Computed values

O at the coherent interface of Cu(111) with two sheets of h-BN, most stable site, one solute atom per 0.66 nm², matched at 1:1 surface cells, rotated by 0°, BN strained by 0.7% and 0.7% | r2SCAN+rVV10 (remark: an idealized interface, with no sites tried inside the BN) | shortest O-B distance from the solute: 1.55 Å | shortest O-Cu distance from the solute: 1.93 Å | O solute charge from Bader analysis: -1.28 e | Voronoi volume VV of solute O: 9.6 Å^3